DFT results

crystal  symmetry  method  result
trigonal CdNaRbTe<sub>2</sub>  No. 156  HSEsol  computed E<sub>g</sub> (direct) 1.36 eV; density 4.51 g/cm³; energy relative to the most stable decomposition products 27 meV atom⁻¹
TlTi2F7  Cmmm  r2SCAN meta-GGA  mean atomic volume 13.7 Å³/atom
Mg2NiRh  Fm-3m  r2SCAN meta-GGA  density 6.15 g/cm³; energy relative to the most stable decomposition products 18 meV atom⁻¹; E<sub>coh</sub> 3.70 eV/atom; DOS(E<sub>F</sub>) 0.43 per eV per atom
LaBN2  R-3c  a fit to the RPA's screening (on r2SCAN's bands)  screening parameter μ 1.41 Å⁻¹
monoclinic Ag<sub>3</sub>Au<sub>2</sub>In<sub>5</sub>Se<sub>10</sub>  No. 5  r2SCAN+rVV10  bulk modulus B<sub>0</sub> 39 GPa
Mg2CoPd5B2  P4/mbm  r2SCAN meta-GGA  magnetization M 0.00 μB/atom
monoclinic CrFeH<sub>2</sub>O<sub>4</sub>  No. 6  r2SCAN+U  mean atomic volume 8.1 Å³/atom
triclinic AgF<sub>6</sub>Pd  No. 2  r2SCAN meta-GGA  magnetization M 0.00 μB/atom
hexagonal Li<sub>2</sub>Sn<sub>3</sub>Yb<sub>3</sub>Zn  No. 187  r2SCAN meta-GGA  magnetization M 0.00 μB/atom
monoclinic BFe<sub>5</sub>Pd<sub>3</sub>  No. 6  r2SCAN meta-GGA  formation enthalpy 0.05 eV/atom
triclinic Al<sub>2</sub>Mo<sub>7</sub>O<sub>18</sub>V<sub>3</sub>  No. 1  HSE06 hybrid DFT  computed energy band gap 1.58 eV
tetragonal F<sub>4</sub>Fe  No. 139  r2SCAN linear response  energy width of the spin-wave dispersion from a linear-response (LR) calculation 23 meV; θ<sub>CW</sub> (linear response) -141 K; linear-response magnon speed 6.0 km s⁻¹